DFT results

YCrF6 (space group Fm-3m, cubic) was studied in r2SCAN+U, where its modulus of elasticity in shear equals 40.5 GPa, its elastic modulus (E) equals 107 GPa, its Poisson ratio equals 0.31, its density ρ equals 3.12 g/cc, its bulk modulus of elasticity equals 95.9 GPa and its universal anisotropic index equals 6.6.
Within r2SCAN+SOC, MnInAlSe4 (space group I-4, tetragonal) is found to have a MAE per unit volume of 0.040 MJ/m³ and a MAE of 0.047 meV per magnetic atom.